{"compound": "amorphous InGaZnO4 of low density (4.75 g/cm³)", "system": "O atom (neighbours Ga at 1.86 Å (which has 4 O), Zn at 1.92 Å (3 O), In at 2.21 Å (5 O)), defect-free, quenched sample 8, 1 eV broadening, energy scale calibrated to ZnO's measured peak", "method": "r2SCAN with half a core hole", "remark": "such values missed their lab check; a learned potential made the glass", "E_onset (O K-edge, σ = 0.25 Mb) [eV]": 531.96, "O K-edge XAS centroid (528–548 eV) [eV]": 538.71, "position of the 1st of 5 absorption peaks at the O K edge [eV]": 534.4, "hν at the 2nd of 5 O K-edge absorption maxima [eV]": 536.8, "E_peak (O K-edge absorption, peak 3 of 5) [eV]": 538.9, "O K-edge NEXAFS peak position (4th of 5) [eV]": 542.6}
{"compound": "amorphous indium gallium oxide with an atomic In:Ga ratio of 1:1", "system": "O atom (of a hydroxyl; neighbours In at 2.22 Å (which has 5 O), In at 2.23 Å (5 O), In at 2.23 Å (6 O); H at 1.019 Å; 1.02 Å from the defect) at interstitial H (charge +1; as a hydroxyl; nearest metals Ga at 2.4 Å, In at 2.6 Å, In at 2.6 Å, In at 2.7 Å and In at 2.9 Å), convolved with a 1 eV broadening function, energies calibrated on the observed peak of ZnO", "method": "r2SCAN with a full core hole", "remark": "such values missed their lab check; a learned potential made the glass", "E_onset (O K-edge, σ = 0.25 Mb) [eV]": 532.99, "O K-edge XAS centroid (528–548 eV) [eV]": 539.59, "position of the 1st of 3 absorption peaks at the O K edge [eV]": 534.0, "hν at the 2nd of 3 O K-edge absorption maxima [eV]": 539.9, "E_peak (O K-edge absorption, peak 3 of 3) [eV]": 546.2}
{"compound": "amorphous In-Ga-Zn oxide (In:Ga:Zn = 1:2:1)", "system": "O atom (neighbours Ga at 1.79 Å (which has 3 O), Ga at 1.87 Å (4 O), Zn at 2.01 Å (4 O); 3.62 Å from the defect) at an O vacancy (charge +2; the missing O was bonded to 1 In, 1 Ga and 1 Zn; nearest metals In at 2.1 Å, Zn at 2.3 Å, Ga at 2.6 Å, Ga at 3.7 Å and Ga at 3.9 Å), 1 eV broadening, energy scale calibrated to ZnO's measured peak", "method": "r2SCAN with half a core hole", "remark": "such values missed their lab check; a learned potential made the glass", "E_onset (O K-edge, σ = 0.25 Mb) [eV]": 532.08, "O K-edge XAS centroid (528–548 eV) [eV]": 539.23, "position of the 1st of 4 absorption peaks at the O K edge [eV]": 534.5, "hν at the 2nd of 4 O K-edge absorption maxima [eV]": 535.6, "E_peak (O K-edge absorption, peak 3 of 4) [eV]": 538.2, "O K-edge NEXAFS peak position (4th of 4) [eV]": 541.8}
{"compound": "amorphous In-Zn oxide (In:Zn = 1:2)", "system": "O atom (neighbours Zn at 1.94 Å (which has 4 O), Zn at 2.05 Å (5 O), In at 2.18 Å (5 O), In at 2.24 Å (6 O)), defect-free, quenched sample 5, 1 eV broadening, energy scale calibrated to ZnO's measured peak", "method": "LAK with a full core hole on r2SCAN geometries", "remark": "such values missed their lab check; a learned potential made the glass", "E_onset (O K-edge, σ = 0.25 Mb) [eV]": 531.77, "O K-edge XAS centroid (528–548 eV) [eV]": 538.21, "position of the 1st of 3 absorption peaks at the O K edge [eV]": 534.0, "hν at the 2nd of 3 O K-edge absorption maxima [eV]": 538.1, "E_peak (O K-edge absorption, peak 3 of 3) [eV]": 543.9}
{"compound": "In-Ga-Zn oxide (amorphous, 3:1:1 metal atomic ratio)", "system": "O atom (neighbours Ga at 1.90 Å (which has 4 O), Zn at 2.01 Å (4 O), In at 2.17 Å (5 O), In at 2.28 Å (6 O)), quenched structure 6, no defects, broadening of 1 eV, energy axis shifted so the ZnO peak matches experiment", "method": "r2SCAN with a full core hole", "remark": "such values missed their lab check; a learned potential made the glass", "E_onset (O K-edge, σ = 0.25 Mb) [eV]": 532.39, "O K-edge XAS centroid (528–548 eV) [eV]": 538.60, "position of the 1st of 3 absorption peaks at the O K edge [eV]": 534.3, "hν at the 2nd of 3 O K-edge absorption maxima [eV]": 538.2, "E_peak (O K-edge absorption, peak 3 of 3) [eV]": 545.6}
{"compound": "amorphous indium zinc oxide with an atomic In:Zn ratio of 2:1", "system": "O atom (neighbours In at 2.02 Å (which has 5 O), In at 2.10 Å (6 O), In at 2.13 Å (6 O)), quenched structure 7, no defects, broadening of 1 eV, energy axis shifted so the ZnO peak matches experiment", "method": "LAK with a full core hole on r2SCAN geometries", "remark": "such values missed their lab check; a learned potential made the glass", "E_onset (O K-edge, σ = 0.25 Mb) [eV]": 531.36, "O K-edge XAS centroid (528–548 eV) [eV]": 538.23, "position of the 1st of 2 absorption peaks at the O K edge [eV]": 533.2, "hν at the 2nd of 2 O K-edge absorption maxima [eV]": 537.5}
{"compound": "amorphous Ga-Zn oxide (Ga:Zn = 5:1)", "system": "O atom (neighbours Ga at 1.83 Å (which has 4 O), Ga at 1.87 Å (5 O), Ga at 1.88 Å (4 O)), defect-free, quenched sample 4, 1 eV broadening, energy scale calibrated to ZnO's measured peak", "method": "r2SCAN with half a core hole", "remark": "such values missed their lab check; a learned potential made the glass", "E_onset (O K-edge, σ = 0.25 Mb) [eV]": 533.52, "O K-edge XAS centroid (528–548 eV) [eV]": 539.41, "O K-edge absorption peak energy (single peak) [eV]": 536.6}
{"compound": "amorphous gallium zinc oxide with an atomic Ga:Zn ratio of 1:1", "system": "O atom (neighbours Ga at 1.83 Å (which has 4 O), Ga at 1.88 Å (4 O), Ga at 1.90 Å (4 O)), quenched structure 6, no defects, broadening of 1 eV, energy axis shifted so the ZnO peak matches experiment", "method": "r2SCAN with half a core hole", "remark": "such values missed their lab check; a learned potential made the glass", "E_onset (O K-edge, σ = 0.25 Mb) [eV]": 532.92, "O K-edge XAS centroid (528–548 eV) [eV]": 539.67, "position of the 1st of 2 absorption peaks at the O K edge [eV]": 535.5, "hν at the 2nd of 2 O K-edge absorption maxima [eV]": 539.2}
{"compound": "amorphous In-Ga-Zn oxide (In:Ga:Zn = 5:1:6)", "system": "O atom (neighbours Ga at 1.83 Å (which has 4 O), Zn at 1.98 Å (5 O), In at 2.14 Å (6 O), Zn at 2.35 Å (5 O)), defect-free, quenched sample 5, 1 eV broadening, energy scale calibrated to ZnO's measured peak", "method": "LAK with a full core hole on r2SCAN geometries", "remark": "such values missed their lab check; a learned potential made the glass", "E_onset (O K-edge, σ = 0.25 Mb) [eV]": 532.14, "O K-edge XAS centroid (528–548 eV) [eV]": 538.46, "position of the 1st of 2 absorption peaks at the O K edge [eV]": 535.2, "hν at the 2nd of 2 O K-edge absorption maxima [eV]": 537.8}
{"compound": "In-Ga-Zn oxide (amorphous, 4:2:3 metal atomic ratio)", "system": "O atom (of those within 4 Å) whose 1s level changes most at an O vacancy (charge +2)", "method": "LAK with a full core hole on r2SCAN geometries", "remark": "such values missed their lab check; a learned potential made the glass; some sites aren't minima in HSE06; some sites include a lasting rearrangement of the glass", "onset energy E_onset of the O K absorption edge at 0.25 Mb (average of 24 site values, 1 eV broadening, calibrated against the measured ZnO peak) [eV]": 531.67, "lowest site-resolved O K-edge NEXAFS onset (24 sites, threshold of 0.25 Mb, spectra broadened by 1 eV and calibrated to the experimental peak of ZnO) [eV]": 530.42, "highest O K-edge XAS onset energy among 24 sites (at a cross section of 0.25 Mb, broadened by 1 eV, aligned to the experimental ZnO peak) [eV]": 533.14, "standard deviation (1σ) of the O K-edge absorption onset over 24 sites [eV]": 0.74, "arithmetic mean of the oxygen K-edge onsets of the 5 sites with bonds to 2 indium, 1 gallium and 1 zinc atoms (defined at 0.25 Mb, 1 eV spectral broadening, energy axis calibrated with the measured ZnO peak) [eV]": 531.74, "mean O K-edge NEXAFS onset of the 3 sites having 3 In as bonded neighbours (threshold of 0.25 Mb, spectra broadened by 1 eV and calibrated to the experimental peak of ZnO) [eV]": 531.16}
{"compound": "amorphous form of Ga2O3", "system": "O atom (of those within 4 Å) whose 1s level changes most at an O vacancy (charge 0)", "method": "LAK with a full core hole on r2SCAN geometries", "remark": "such values missed their lab check; a learned potential made the glass; some sites include a lasting rearrangement of the glass", "onset energy E_onset of the O K absorption edge at 0.25 Mb (average of 33 site values, 1 eV broadening, calibrated against the measured ZnO peak) [eV]": 532.48, "lowest site-resolved O K-edge NEXAFS onset (33 sites, threshold of 0.25 Mb, spectra broadened by 1 eV and calibrated to the experimental peak of ZnO) [eV]": 531.53, "highest O K-edge XAS onset energy among 33 sites (at a cross section of 0.25 Mb, broadened by 1 eV, aligned to the experimental ZnO peak) [eV]": 533.27, "standard deviation (1σ) of the O K-edge absorption onset over 33 sites [eV]": 0.45, "mean O K-edge NEXAFS onset of the 28 sites having 3 Ga as bonded neighbours (threshold of 0.25 Mb, spectra broadened by 1 eV and calibrated to the experimental peak of ZnO) [eV]": 532.55}
{"compound": "In-Ga-Zn oxide (amorphous, 2:3:1 metal atomic ratio)", "system": "O atom (of a hydroxyl; neighbours Ga at 1.91 Å (which has 5 O), In at 2.16 Å (6 O); H at 0.979 Å; 0.98 Å from the defect) at interstitial H (charge +1; as a hydroxyl; nearest metals Ga at 2.4 Å, Ga at 2.7 Å, In at 2.7 Å, Zn at 2.8 Å and Ga at 2.9 Å), convolved with a 1 eV broadening function, energies calibrated on the observed peak of ZnO", "method": "r2SCAN with a full core hole", "remark": "such values missed their lab check; a learned potential made the glass", "E_onset (O K-edge, σ = 0.25 Mb) [eV]": 533.81, "O K-edge XAS centroid (528–548 eV) [eV]": 539.54, "position of the 1st of 3 absorption peaks at the O K edge [eV]": 535.9, "hν at the 2nd of 3 O K-edge absorption maxima [eV]": 538.4, "E_peak (O K-edge absorption, peak 3 of 3) [eV]": 544.6}